DFT results

Compound  Case  Theory  Remark  Transition-state destabilization relative to the clean surface, both energies referenced to the gas (positive = less stable) [eV]
reaction N2H4* → 2 NH2* on Mo(110) precovered with 1.1 PhMe per nm²  cell cross-section 1.75 nm^2  RPBE//rev-vdW-DF2  the clean surface's cell may differ in width  0.24
elementary step CH₃CH₂I* → CH₃CHI* + H* on CH₃-covered Ru(0001) with 5.9 preadsorbed CH₃ per nm²  cell cross-section 1.02 nm^2  r²SCAN+rVV10//rev-vdW-DF2  the same calculation in rev-vdW-DF2 missed its lab check on clean surfaces' barriers; the barrier may be too high, as the path starts above the reactants' lowest state; the clean surface's value is doubtful  1.47
reaction Rh(acac)(cod)* + O* → Rh(cod)* + CH3C(O)2CHC(CH3)O* on Rh(211) precovered with 7.9 O per nm²  1.78 nm² cell, acac: acetylacetonate, cod: 1,5-cyclooctadiene  r²SCAN+rVV10//rev-vdW-DF2  the same calculation in rev-vdW-DF2 missed its lab check on clean surfaces' barriers; the layer rearranges into a higher form than its reference, and a lower one may exist; the clean surface's value is doubtful; the clean surface was searched harder than the layer; only an estimate, as no saddle converged; the slab's lower magnetic state isn't used; it binds differently on the clean surface; the clean surface's cell may differ in width  2.42
reaction Ir(CH2CHCHCH2)(Cp)* → Ir(CH2CHCHCH2)* + (Cp)* on Ir(111) precovered with 7.4 O per nm²  cell cross-section 1.61 nm^2  r²SCAN+rVV10//rev-vdW-DF2  the same calculation in rev-vdW-DF2 missed its lab check on clean surfaces' barriers; DFT didn't follow the whole path; the clean surface's value is doubtful; it binds differently on the clean surface  0.59